Calculated properties

Fe2ZrSi2 (I4/mmm, no. 139)
functional: DFT-PBE
net spin moment: 0.00 μB per atom

tetragonal perovskite potassium trifluorochromate(II)
functional: r2SCAN+rVV10
net spin moment: 0.00 μB per atom

LiLaSnS4 (Ama2)
functional: r2SCAN+rVV10
net spin moment: 0.00 μB per atom

GaSiS (P-3m1, no. 164)
functional: hybrid DFT (HSE06)
net spin moment: 0.00 μB per atom

CsMnAs (P4/nmm)
functional: r2SCAN+rVV10
net spin moment: 0.00 μB per atom

ZnCs2Sb4O8 (P-4, no. 81)
functional: DFT (r2SCAN)
net spin moment: 0.00 μB per atom

NaW2O6F (Cc)
functional: DFT (r2SCAN)
net spin moment: 0.00 μB per atom

Nb3AsSe3 (P63/m, no. 176)
functional: r2SCAN+rVV10
net spin moment: 0.00 μB per atom

CsAu4 (P-6m2)
functional: DFT (r2SCAN)
net spin moment: 0.00 μB per atom

FrUTaO6 (P4122)
functional: DFT (r2SCAN)
net spin moment: 0.00 μB per atom

KSbO2 (Pbcm, no. 57)
functional: r2SCAN+rVV10
net spin moment: 0.00 μB per atom

zinc-blende GaSb (F-43m)
functional: hybrid DFT (HSE06)
net spin moment: 0.00 μB per atom

Al3Li3SiCl16 (P-43n, no. 218)
functional: DFT (r2SCAN)
net spin moment: 0.00 μB per atom

λ-praseodymium orthoborate
functional: DFT (r2SCAN)
remark: 4f moments left out
net spin moment: 0.00 μB per atom

ScSiCl (P4/nmm, no. 129)
functional: DFT (r2SCAN)
net spin moment: 0.00 μB per atom

Hg2WO8Te2 (C2/c, no. 15)
functional: hybrid DFT (HSE06)
net spin moment: 0.00 μB per atom